Q: What does r²SCAN give for a neutral chlorine monovacancy in a sheet of AsClTi (periodic cell with 36 atoms) (remark: doubtful: the moment doesn't fit the electron count, so bands are partly filled on this k-mesh)?
A: The cell spin magnetic moment is 0.876 μB and the highest spin magnetic moment among all atomic sites is 0.086 μB.